- the reaction Ru(C6H6)(chd)* → Ru(cyclo[CCHCHCHCHCH])(chd)* + H* on Ru(0001) precovered with 1.3 C6H6 per nm², 1.59 nm² cell, chd: 1,3-cyclohexadiene: harmonic transition-state theory on rev-vdW-DF2 (remark: this method missed its lab check on clean surfaces' barriers; an adsorbate's ring lies on the surface, and has nearly left its metal; the barrier may be too high, as the path starts above the reactants' lowest state) log10 of the reverse rate constant in s⁻¹ at 300 °C, per site at unit coverages -13.6
- O₂* → 2 O* on acac-precovered Ir(111) (3.1 acac/nm²), 1.61 nm² cell, acac: acetylacetonate: harmonic transition-state theory on optB88-vdW//rev-vdW-DF2 (remark: the same calculation in rev-vdW-DF2 missed its lab check on clean surfaces' barriers; the layer rearranges into a lower form than its reference; the layer has a lower arrangement that the search missed; counts from the reactant's rearranged layer; the search may have missed a lower arrangement of the layer) log10 of the reverse rate constant in s⁻¹ at 300 °C, per site at unit coverages -6.5
- the reaction CoCl2* + H* → CoCl* + HCl* on Co/Si-terminated CoSi(100) precovered with 15.4 H per nm², 1.17 nm² cell: harmonic transition-state theory on RPBE//rev-vdW-DF2 (remark: the program warned about an electronic state; no saddle, and the path may rise further) log10 of the reverse rate constant in s⁻¹ at 300 °C, per site at unit coverages 4.0